Calculated properties

formula	space group	system	theory	energy relative to the unstrained cell [meV/atom]	mean in-plane stress, positive in tension [GPa]
hexagonal bismuth tellurochloride (BiTeCl)	P6_3mc	-1% (0001) biaxial strain	revPBE+D3(BJ)	1.128	-0.578